First-principles data

We ran DFT-r2SCAN on W<sub>4</sub>Mo<sub>2</sub>Ir<sub>3</sub>Ag<sub>3</sub> (Pm) (biaxial ε<sub>∥</sub> = -2%, (001) plane) and found that its lattice constant a is 4.845 Å, its lattice constant b is 4.418 Å, its lattice constant c is 8.479 Å, its density is 16.72 g/cm³, its mean distance to the nearest neighbour is 2.706 Å and its shortest distance from Ag to its first shell of neighbours is 2.714 Å.
When LaGdH<sub>6</sub> (R-3m) is calculated with DFT-PBE, the formation energy is -0.6 eV per atom.
We ran DFT (LDA) on L21 MnNi<sub>2</sub>Ge and found that its density of states within about 0.2 eV of the Fermi level is 0.638 states/eV per atom, its mean Fermi velocity is 4.144 10⁵ m/s, its spin polarisation near the Fermi level is -25.48 % and its largest spin moment on one atom is 3.498 μB.
When Pb<sub>2</sub>ZrNbO<sub>6</sub> (Fm-3m) (biaxial ε<sub>∥</sub> = +0.8%, (001) plane) is calculated with DFT-PBE, the density of states within about 0.2 eV of the Fermi level is 0.360 states/eV per atom.